First-principles data

Calculations on Ni substituting for Ru in B2 TiRu (Pm-3m) (1 in 16) with SevenNet-l3i5 (machine-learned potential) yield an energy of substitution of 0.61 eV.

With AM05, we obtain for orthorhombic ordered Mo0.75W0.25Pt (Fmm2) a calculated bandgap energy of 0.00 eV.